Computed values

| crystal | symmetry | case | method | remark | result | measured |
|---|---|---|---|---|---|---|
| CuAu-type In$_{0.5}$Ga$_{0.5}$P | - | - | HSE06+D3(BJ) | - | calculated lowest direct band-gap energy E$_{dir}$ 1.614 eV | In0.5Ga0.5P (alloy, F-43m): band gap 1.9 eV (298 K, direct, random alloy (disordered Ga/In)) |
| hexagonal CdTe | P6$_3$mc, no. 186 | +1% strain applied along the [1$\bar{1}$00] axis | SCAN | - | conduction-band effective mass 0.08 mₑ | unstrained CdTe (F-43m): electron mass 0.11 m_e (298 K) |
| BaCaTi$_2$O$_6$ | P4/mmm, no. 123 | - | rigid-ion Morse (force field) | - | volume 12.1 Å³ per atom | - |
| WMoS$_2$Se$_2$ | P$\bar{6}$m2, no. 187 | - | PET-OMat-S+D3(BJ) (machine-learned potential) | without LO-TO splitting | highest optical phonon frequency at Γ 451 cm-1 | - |
| Pb$_2$TiNbO$_6$ | P4/mmm, no. 123 | - | GGA-PBE | doubtful | net magnetic moment μ 0.03 μB per atom | - |
| K$_2$PbO$_3$ | Cmcm, no. 63 | - | r²SCAN | - | ΔH$_f$ -1.36 eV/atom | - |
| CoPt$_2$NiSi$_4$ | Pm, no. 6 | uniaxial ε_[001] = -3%, ε$_⊥$ = 0 | GGA-PBEsol | - | electronic density of states near the Fermi level (within about 0.2 eV) 0.250 states/eV per atom; total energy per atom referenced to zero strain 12.51 meV/atom; tension-positive uniaxial stress -10.35 GPa | - |
| ordered Mo$_{0.75}$W$_{0.25}$S$_2$ | Imm2, no. 44 | uniaxial ε_[001] = +1.5%, ε$_⊥$ = 0 | PBE+D3(BJ) | - | mean nearest-neighbour (NN) spacing 2.403 Å; minimum distance from S to its nearest neighbors 2.401 Å; maximum first-shell S–neighbour separation r$_{max}$ 2.419 Å | - |
| WMo2S6 | P3m1 | +2% uniaxial strain along [11-20], other dimensions held | GFN1-xTB (tight binding) | doubtful: it relaxed to a cell whose proportions differ from the given one's by over 8% | m$_h$* (harmonic average over directions) 0.756 mₑ; total energy per atom referenced to zero strain 3.528 meV/atom; tension-positive uniaxial stress 3.173 GPa | - |
| Gd3Hg6Ge5 | Pmmn | - | PBE+U | - | net magnetic moment μ 0.52 μB per atom | - |
| Co$_2$B | I4/mcm, no. 140 | lattice fixed to that of Mo$_2$B | DFT-LDA | - | mean nearest-neighbour (NN) spacing 2.312 Å; avg. NN distance at the Co site (15 neighbors) 2.730 Å | - |
| alpha-TeO2 | P41212 | -3.6% uniaxial strain along [110], other dimensions held | GGA-PBEsol | - | low-frequency dielectric constant 26.7 | unstrained TeO2 (P41212): static permittivity 23.4 (single crystal, 298 K) |
| In2GaAs2Sb | Cm | - | r²SCAN | - | lattice parameter along the a axis 14.34 Å; length of lattice vector b 4.311 Å; length of lattice vector c 6.117 Å; ρ 5.534 g/cc; mean nearest-neighbour (NN) spacing 2.566 Å; angle β between the conventional lattice vectors a and c 115.0 degrees | - |
| ordered Mg$_{0.25}$Zn$_{0.75}$O | Cc, no. 9 | ε$_{biax}$ = -2% in the (001) plane | GLLB-SC | - | conduction-band effective mass 0.30 mₑ | - |
| Cd$_4$N | Pm$\bar{3}$m, no. 221 | - | PW91 | - | DOS at the Fermi level 0.568 states/eV per atom | - |
| Mg$_2$VMn$_2$O$_8$ | Pmn2$_1$, no. 31 | - | r²SCAN | - | maximum site-projected spin moment 2.940 μ_B | - |